Computed values

## O vacancy in low-density a-InGaZnO₄ (density 4.75 g/cm³), sample #5, 168 atoms
HSE06 results
remark: a learned potential made the glass; not checked against measurements; corrected for the glass's own relaxation
long-range migration barrier from the deepest site (charge +2): 1.47 eV